crystal & space group & system & method & remark & result \\
\hline
MgNiFe2Mo2O8 & C2/m & - & r2SCAN+U & - & largest atomic moment 3.74 μB; magnetisation 0.15 T; lead of parallel spins over the best other order -213 meV per magnetic atom \\
NiPd6Se4 & P21212 & - & r²SCAN & - & net magnetic moment 0.00 μB per atom \\
CuFe$_{2}$O$_{2}$F$_{4}$ & #136 & - & r2SCAN+U & - & calculated least direct gap 1.43 eV \\
MnFeB & #12 & (011) surface & r²SCAN & - & work function 4.77 eV \\
Cd$_{3}$O$_{2}$(TeO$_{3}$) & #2 & - & r2SCAN+rVV10 & - & volume 14.2 Å³ per atom \\
Zr$_{4}$V$_{3}$CrAs$_{4}$ & #11 & - & PBEsol+DMFT at 600 K with a fixed double counting & - & magnetic ions' share of the states at the poorer edge of the gap by DMFT, taken as 0 if there is no gap or a wide band sets it 0.00 % \\
TmB₁₂C₂ & Immm & - & r²SCAN & 4f moments left out & net magnetic moment 0.00 μB per atom \\
Cr$_{2}$IrSe$_{5}$ & #12 & - & r2SCAN+rVV10 & - & calculated band gap 0.00 eV \\